Task: estimate the r2SCAN+rVV10 result for polar Pca2₁ Hf0.5Zr0.5O2 with anion-site N at 3.12% and charge-compensating O vacancies at 1.56% of the O sites (film orientation (111), biaxial strain +2%, one Hf16Zr16O61N2 SQS, switching path: uniform, via Pbcm, oxygen through the cation planes).
Answer: average anion displacement relative to the cations 0.758 Å and effective charge per anion over the polarisation reversal path -2.03 e

Task: estimate the r2SCAN+rVV10 result for wurtzite-type AlN doped with silicon on 4.17% of the cation sites and carbon on 4.17% of the anion sites (zero pressure, single Al46Si2C2N46 SQS realization, uniform (no nucleation or domain walls) switching through the layered hexagonal structure).
Answer: average anion displacement relative to the cations 1.177 Å and effective charge per anion over the polarisation reversal path -3.01 e

Q: What does r2SCAN+rVV10 give for magnesium- and hafnium-codoped wurtzite AlN, with 16.7% and 16.7% of cation sites occupied, respectively (film orientation (0001), biaxial strain +1%, one Al32Mg8Hf8N48 SQS, switching path: uniform, via layered hexagonal)?
A: The average anion displacement relative to the cations is 1.043 Å and the effective charge per anion over the polarisation reversal path is -3.03 e.

Q: What does r2SCAN+rVV10 give for polar o-Hf0.5Zr0.5O2 with 3.12% of the cations replaced by Mg and 1.56% of the O sites left vacant as compensation ((001) layer under equibiaxial strain of +1%, one Zr16Hf15MgO63 special quasi-random cell, domain-wall-free polarization reversal through the tetragonal phase)?
A: The average anion displacement relative to the cations is 0.520 Å and the effective charge per anion over the polarisation reversal path is -1.92 e.